Calculated properties

tetragonal CaPb4O5 (I4/m, tetragonal) | r2SCAN | hole eff. mass (directional harmonic avg.): 0.650 m₀ | Voigt–Reuss–Hill shear modulus: 25.30 GPa | Hill Young's modulus EH: 64.19 GPa | C11: 65.79 GPa | C12: 16.89 GPa
SOI2 (P21/m), on the lattice of SOBr2 | rev-vdW-DF2 | hole eff. mass (directional harmonic avg.): 0.435 m₀
α-PbO2-type SnO2 (Pbcn), -4.5% biaxial strain in the (100) plane, other dimensions held | r2SCAN | hole eff. mass (directional harmonic avg.): 1.565 m₀ | median optical transition energy: 10.90 eV | E(ε) − E(0): 72.70 meV per atom | average in-plane normal stress (+ tensile, − compressive): -22.67 GPa
monoclinic C6H4ClNO (P2_1, monoclinic), under an applied pressure of 0.5 GPa | mTASK (remark: doubtful) | hole eff. mass (directional harmonic avg.): 7.536 m₀